Calculated properties

At the HSE06 hybrid DFT level, interstitial Mo in wurtzite GaN (space group P63mc) (charge +2, spin 1, about Cs symmetry, nucleus: Mo with 6 N at 2.08 to 2.43 Å and 5 Ga at 2.31 to 2.69 Å, part of the defect and with the most spin) (remark: transition-metal guests' couplings missed their lab check; the orbital term is left out, and may be large) shows an A_iso(⁹⁵Mo) of 77.6 MHz and an anisotropic ⁹⁵Mo hyperfine constant b (A∥ = a + 2b) of -11.3 MHz.
At the PBEsol on HSE06 geometries level, a Mo interstitial defect (Moᵢ) in 4H-CSi (4H polytype, charge +2, spin 1, about Cs symmetry, nucleus: Mo with 6 C at 2.13 to 2.30 Å and 6 Si at 2.20 to 2.57 Å, part of the defect and with the most spin) (remark: transition-metal guests' couplings missed their lab check; the ground state is unsure; the orbital term is left out, and may be large) shows an A_iso(⁹⁵Mo) of 32.9 MHz and an anisotropic ⁹⁵Mo hyperfine constant b (A∥ = a + 2b) of -8.83 MHz.
According to HSE06 hybrid DFT, a pair made of N on the O site and Mo on the In site (N_O–Mo_In) in bixbyite In₂O₃ (space group Ia-3) (charge +1, spin 1/2, on the In site with 6 O at a mean 2.19 Å, about C1 symmetry, nucleus: Mo with 1 N at 1.76 Å and 5 O at 1.99 to 2.21 Å, part of the defect and with the most spin) (remark: transition-metal guests' couplings missed their lab check; the orbital term is left out, and may be large) has an A_iso(⁹⁵Mo) of 103 MHz and an anisotropic ⁹⁵Mo hyperfine constant b (A∥ = a + 2b) of 32.4 MHz.